First-principles data

TlInP2 [R3m], +1% biaxial strain in the (11-20) plane; MACE-MPA-0+D3(BJ) (machine-learned potential); energy relative to the unstrained cell 1.637 meV/atom; mean in-plane stress, positive in tension 0.996 GPa
Ge1 Se1, 2D slab, biaxially strained in plane by -0.8%; PBEsol; energy relative to the unstrained cell 1.316 meV/atom; mean in-plane stress, positive in tension -0.604 N/m
As1 Mn2 [P4/nmm], [110] axis strained uniaxially by +2.4%; MACE-MPA-0 (machine-learned potential); energy relative to the unstrained cell 3.997 meV/atom; uniaxial stress, positive in tension 3.681 GPa
ordered WS1.5Se0.5 [P3m1], ε_biax = +1% in the (0001) plane; PET-OMAD-S+D3(BJ) (machine-learned potential); energy relative to the unstrained cell 3.220 meV/atom; mean in-plane stress, positive in tension 2.969 GPa
C1 N2 Nb3 [P-3m1], (0001) biaxial strain, ε∥ = +2.4%, ε⊥ = 0; PET-MAD-S 1.6 (machine-learned potential); energy relative to the unstrained cell 22.05 meV/atom; mean in-plane stress, positive in tension 13.16 GPa
ordered In0.75Ga0.25As0.5Sb0.5 [Cm], ε_biax = +1.2% in the (010) plane; r²SCAN; energy relative to the unstrained cell 2.837 meV/atom; mean in-plane stress, positive in tension 1.259 GPa
ilmenite CdTiO3 [R-3], ε_biax = +1% in the (0001) plane; MACE-MPA-0 (machine-learned potential); energy relative to the unstrained cell 2.314 meV/atom; mean in-plane stress, positive in tension 2.995 GPa
Co1 Fe2 Pd1 [P4/mmm], (001) biaxial strain, ε∥ = -3.6%, ε⊥ = 0; PBE (remark: doubtful); energy relative to the unstrained cell 40.87 meV/atom